First-principles data

trigonal Al2Co [P-3m1] (FM) was studied in LDA, where its speed of sound (shear waves, polycrystal) equals 3.616 km s⁻¹ and its Debye temperature (elastic) equals 510.6 K.
R8 elemental silicon [R-3] was studied in EDIP (force field) (remark: doubtful: it relaxed to a cell whose proportions differ from the given one's by over 8%), where its speed of sound (shear waves, polycrystal) equals 2.216 km s⁻¹ and its Debye temperature (elastic) equals 283.9 K. In the lab, Si (Fd-3m) shows a transverse speed of sound of 5.41 km/s. In the lab, Si (diamond type, Fd-3m) shows a Debye temperature of 625 K.